Computed values

crystal, space group, system, method, remark, result, experiment
MgSnAs2, "I-42d, No. 122", in the MgGeAs2 lattice, HSE06@PBE, -, calculated bandgap 1.63 eV, -
CeTi, "R-3m, No. 166", in the CeHf lattice, DFT-PBEsol, -, density of electronic states g(E) within roughly 0.2 eV on either side of the Fermi level 2.920 states/eV per atom; average Fermi velocity 2.006 10⁵ m/s, -
HfTi2VO8, "P-4m2, No. 115", "(001) biaxial strain, ε = +2.4%", PET-OMat-S (machine-learned potential), -, ΔE vs. the undeformed cell 10.44 meV atom⁻¹; average in-plane stress (tensile positive) 5.307 GPa, -
B1 indium nitride, -, in the HfN lattice, DFT-PBE, -, Debye characteristic temperature from elastic data 548.5 K, unstrained InN (P63mc): Debye temperature = 674 K (300 K)
WRuAl3, I4mm, -, DFT-PBE, -, density of electronic states g(E) within roughly 0.2 eV on either side of the Fermi level 0.758 states/eV per atom, -
Pd3In, "Pm-3m, No. 221", -, DFT (r2SCAN), -, isotropic aggregate VP 4.384 km/s; transverse sound velocity vt of the polycrystalline aggregate 1.935 km/s; Debye characteristic temperature from elastic data 258.1 K, -
Mg2AsCl, "P3m1, No. 156", "(0001) biaxial strain, ε = -2.4%", DFT-PBEsol, -, average volume per atom 22.1 Å3/atom, -
ZrMo2O8, -, "sheet, +1.6% uniaxial strain in its plane, at right angles to a shortest lattice vector", DFT-PBEsol, doubtful, hole conductivity effective mass (directional harmonic mean) 5.925 m_0, -
AuSiAs, "F-43m, No. 216", -, DFT-PBEsol, -, "crystal density 8.498 g/cm^3; mean nearest-neighbour distance 2.670 angstrom; lattice parameter a 6.166 angstrom; ⟨dNN⟩ (Au site, 8-fold coordination) 2.670 angstrom", -
Ti2TaVSi8, "C222, No. 21", -, DFT (r2SCAN), -, "crystal density 5.571 g/cm^3; mean nearest-neighbour distance 2.503 angstrom; lattice parameter a 8.195 angstrom; b-axis length 8.493 angstrom; unit-cell parameter c 4.731 angstrom; ⟨dNN⟩ (Ta site, 10-fold coordination) 2.689 angstrom", -
Mg2ZrSiO6, R3, -, DFT-PBE, -, calculated lowest direct bandgap 4.712 eV, -
Ga2AlSb3, "P3m1, No. 156", P3m1 atomic arrangement with 17% mixed pairs, PBE+D4, -, average volume per atom 29.1 Å3/atom, -
KAlMo2O8, P-3m1, +1.2% biaxial strain in the (0001) plane, DFT (LDA), doubtful, hole conductivity effective mass (directional harmonic mean) 2.746 m_0, -
ZrTi2NiSi4, "Pm, No. 6", -, DFT-PBE, "doubtful: the average over energy may be far from the value at the Fermi level itself, and can even change the other way", density of electronic states g(E) within roughly 0.2 eV on either side of the Fermi level 0.577 states/eV per atom, -
Mg3CuCl8, -, sheet, DFT-PBE, -, lattice parameter a 6.239 angstrom; b-axis length 7.322 angstrom; mean nearest-neighbour distance 2.462 angstrom; vertical height h between the lowest and highest atoms 2.797 angstrom; minimum first-shell distance around Mg 2.487 angstrom; longest Mg bond length in the first coordination shell 2.547 angstrom, -
WSiC2, "P3m1, No. 156", -, TPSS, -, ΔEf 0.26 eV atom⁻¹, -